reaction Ru(dmbd)(CO)3* → Ru(dmbd)(CO)2* + CO* on Ru(10-15), dmbd: 2,3-dimethylbutadiene by harmonic transition-state theory on r2SCAN+rVV10//rev-vdW-DF2 (remark: the same calculation in rev-vdW-DF2 missed its lab check on barriers; it probably has a faster way to split) => log10 of the forward rate constant in s⁻¹ at 200 °C 9.0, log10 of the forward rate constant in s⁻¹ at 300 °C 9.8, log10 of the forward rate constant in s⁻¹ at 400 °C 10.3, log10 of the fraction of gas-phase collisions with the surface that lead to reaction at 300 °C 0.0
gas-phase reaction Cu(dmap)2 → Cu(CH3N(CH2)CH2CH(CH3)O) + Hdmap, Hdmap: 1-dimethylamino-2-propanol, dmap: 1-dimethylamino-2-propoxide by PBE0-D3(BJ) => magnitude of the imaginary frequency at the transition state 285 1/cm, transition-state C–H bond length for the bond being broken 1.756 angstrom, transition-state Cu–O bond length for the bond being broken 2.248 angstrom, d$_{TS}$(O-H), forming bond 1.051 angstrom
amorphous organosilica (SiCOH) with a quarter of its siloxane linkages replaced by Si-CH$_{2}$-Si (represented by Si$_{32}$C$_{16}$O$_{48}$H$_{32}$), reaction Si-O + HF → Si-F + H-O of one molecule with one Si-O bond, for one representative 1.63 Å Si–O bond, attacked Si coordinated by 4 O, leaving O by 2 Si, Si–O–Si angle 144° by r2SCAN on r2SCAN+rVV10 geometries (remark: not checked against measurements; the glass is a bond-switching model) => energy of the pre-reaction complex relative to the gas-phase molecule and the bare glass -0.40 eV
F on O's site in amorphous In-Ga-Zn oxide (In:Ga:Zn = 3:1:2), at an O site originally bonded to Zn at 1.96 Å, Zn at 2.05 Å, In at 2.11 Å, In at 2.31 Å by DFT-r2SCAN (remark: a learned potential made the glass; not checked against measurements; one site in one model; in a larger cell the conduction band may take its electrons) => (+/−) level's depth below the conduction band minimum -1.11 eV
dissociative electron attachment to gas-phase MoBr yielding Br⁻ and Mo by ωB97M-V//ωB97X-D3(BJ) (remark: not checked against measurements) => minimum energy thermochemically required for the reaction at 0 K -0.02 eV
amorphous In-Zn oxide (In:Zn = 1:1), Zn atom (bonded to 4 O at 1.92 to 2.12 Å), defect-free, quenched sample 4 by LAK on r2SCAN geometries (remark: such values missed their lab check; a learned potential made the glass) => QCC C_Q for Zn-67 23.6 MHz
amorphous InGaZnO4 (cooled at 270 K/ps), nearest metal to an H on metal at an O vacancy holding two H (charge +2) by r2SCAN ΔSCF (remark: not checked against measurements; a learned potential made the glass; some sites include a lasting rearrangement of the glass) => 1σ scatter in ΔE$_{B}$(Ga 2p) over 5 sites where the atom is Ga 0.17 eV
amorphous In-Ga-Zn-O (In:Ga:Zn = 2:1:1), O atom (bonded to 3 In and 1 Zn; 3.82 Å from the defect) at an O vacancy (charge +2; the missing O was bonded to 1 In and 2 Ga; nearest metals In at 2.0 Å, Ga at 2.6 Å, Ga at 2.7 Å, Zn at 3.1 Å and Zn at 3.3 Å) by DFT-r2SCAN (remark: such values missed their lab check; a learned potential made the glass; the sign means little, as η is near 1) => nuclear quadrupole coupling constant C_Q of ¹⁷O 2.50 MHz, EFG asymmetry parameter η 0.94
gaseous RhH2F, name: fluorodihydridorhodium by ωB97M-V//ωB97X-D3(BJ) (remark: a species has a lower, rearranged form) => contribution of rhodium 4d atomic orbitals to the molecular orbital that loses an electron on vertical ionization 81 %, contribution of fluorine 2p atomic orbitals to the molecular orbital that loses an electron on vertical ionization 18 %, rms radius of the orbital vacated by ionization without geometry relaxation 1.2 angstrom
Cu$_{2}$O(100) with bridging OH at an areal density of 5.6/nm², standing in for copper's native oxide, bis(cyclopentadienyl)cobalt adsorbed, supercell area of 1.43 nm² by transition-state theory on rev-vdW-DF2//r2SCAN+rVV10 (remark: not checked against measurements) => activation energy of non-dissociative desorption at 250 °C (Arrhenius) 0.50 eV, common logarithm of k$_{des}$ in s⁻¹ for the molecularly adsorbed species leaving intact at 150 °C 10.9, common logarithm of k$_{des}$ in s⁻¹ for the molecularly adsorbed species leaving intact at 250 °C 12.0, common logarithm of k$_{des}$ in s⁻¹ for the molecularly adsorbed species leaving intact at 350 °C 12.8
bare alpha-MoO$_{3}$(010), ligand transfer O* + BF3 → O-BF2* + F*, which hands F to a top Mo atom (originally bonded to 6 O), cell area 1.29 nm² by HSE06-D3(BJ)//r2SCAN+rVV10 (remark: not checked against measurements; a structure isn't fully relaxed; the slab may be too thin) => energy of reaction, separated reactants to product 0.47 eV
clean Pt(111), one impact of a neutral 14.3 eV Xe atom, incident axis tilted 45° from the surface normal, two top-layer Pt atoms 0.70 and 1.57 Å off axis, slab T = 0 K, at the time step of largest force on the projectile by r2SCAN molecular dynamics (remark: one trajectory, not a mean) => force acting on the projectile 27.1 eV/Å, separation between the projectile and its nearest Pt neighbour 1.96 angstrom, projectile depth below the topmost host atom (negative if above) -1.56 angstrom, E$_{kin}$ of the projectile 4.35 eV
Al3Nb (space group I4/mmm), Co on Al's site, the 4d Al site, D022 structure by DFT-r2SCAN => relaxation volume in a 256-site supercell -2.0 Å^3, distance from the point-defect atom to the closest aluminum atom 2.66 angstrom, Bader charge of the Co defect atom -0.92 e, μ_Co of the defect atom (local, > 0 if aligned with the cell moment) 1.68 μB
(0001) surface of β-Si$_{3}$N$_{4}$ with NH$_{2}$ and NH coverages of 6.0 and 6.0 nm⁻², N atom (in C2H10HfN3; bonded to 2 C and Hf; accepting an H bond from N) of the adsorbed product of the step N-Hf(NH2)(NMe2)2* + NH3 → N-Hf(NH2)2(NMe2)* + HNMe2 (earlier: Hf(NMe2)4 binds at N-H and loses NMe2 as HNMe2, then NH3 replaces the grafted group's NMe2 with NH2, releasing HNMe2), coverage = 0.67/nm2 by r2SCAN ΔSCF on r2SCAN+rVV10 geometries (remark: not checked against measurements; the product may have lower forms) => N 1s XPS chemical shift vs. N bonded to 2 C and one Hf in gaseous tetrakis(dimethylamido)hafnium -1.72 eV, N 1s core-level shift in the initial-state approximation, referenced to N bonded to 2 C and Hf in gas-phase Hf[N(CH3)2]4 -0.92 eV, ΔBE_final-state(N 1s) vs. N bonded to 2 C and Hf in Hf(NMe2)4(g) -0.80 eV
Pca2₁ Hf$_{0.5}$Zr$_{0.5}$O$_{2}$ with 6.25% Al on cation sites, compensated by vacancies on 1.56% of O sites, Hf$_{15}$Zr$_{15}$Al$_{2}$O$_{63}$ SQS supercell, one configuration, matched to the polar phase's (111) plane at +2% biaxial strain, own lowest-energy orientation by r2SCAN+rVV10 (remark: not checked against measurements) => smallest pseudocubic lattice constant 5.062 angstrom, intermediate pseudocubic lattice constant 5.072 angstrom, pseudocubic long-axis length 5.273 angstrom
monoclinic ZrO$_{2}$, space group P21/c, doped with scandium (6.25% of cation sites) and containing 1.56% compensating oxygen vacancies, Zr$_{30}$Sc$_{2}$O$_{63}$ SQS supercell, one configuration, matched to the polar phase's (001) plane at 0% biaxial strain, own lowest-energy orientation by r2SCAN+rVV10 => mean atomic charge of Sc from Bader analysis 2.11 e, mean atomic charge of Zr from Bader analysis 2.68 e, mean atomic charge of O from Bader analysis -1.34 e